compound, functional, remark, result
CH₂NH* → CHNH* + H* on Ru(0001), harmonic transition-state theory on r²SCAN+rVV10//rev-vdW-DF2, the same calculation in rev-vdW-DF2 missed its lab check on barriers, "200 °C forward rate constant, log10(k/s⁻¹) 13.0; 300 °C forward rate constant, log10(k/s⁻¹) 13.1; 400 °C forward rate constant, log10(k/s⁻¹) 13.1; log10 of the reverse rate coefficient in s⁻¹ per surface site at 300 °C, for unit coverages of the reacting species 7.0; base-10 logarithm of the reactive sticking coefficient at 300 °C 0.0"
elementary step Mo(CO)₃* + * → Mo(CO)₂* + CO* on Mo(111), harmonic transition-state theory on RPBE//rev-vdW-DF2, -, "200 °C forward rate constant, log10(k/s⁻¹) 1.4; 300 °C forward rate constant, log10(k/s⁻¹) 3.0; 400 °C forward rate constant, log10(k/s⁻¹) 4.2; log10 of the reverse rate coefficient in s⁻¹ per surface site at 300 °C, for unit coverages of the reacting species 10.5"
CH₂C(O)CCO* → CHC(O)CCO* + H* on Ir(211), harmonic transition-state theory on r²SCAN+rVV10//rev-vdW-DF2, the same calculation in rev-vdW-DF2 missed its lab check on barriers, "200 °C forward rate constant, log10(k/s⁻¹) 7.8; 300 °C forward rate constant, log10(k/s⁻¹) 8.9; 400 °C forward rate constant, log10(k/s⁻¹) 9.6; log10 of the reverse rate coefficient in s⁻¹ per surface site at 300 °C, for unit coverages of the reacting species 5.1"
CH₃CHCH₂* → CH₂CHCH₂* + H* on Rh(211), harmonic transition-state theory on r²SCAN+rVV10//rev-vdW-DF2, the same calculation in rev-vdW-DF2 missed its lab check on barriers; the slab's lower magnetic state isn't used, "200 °C forward rate constant, log10(k/s⁻¹) 12.1; 300 °C forward rate constant, log10(k/s⁻¹) 12.2; 400 °C forward rate constant, log10(k/s⁻¹) 12.3; log10 of the reverse rate coefficient in s⁻¹ per surface site at 300 °C, for unit coverages of the reacting species 6.6; base-10 logarithm of the reactive sticking coefficient at 300 °C 0.0"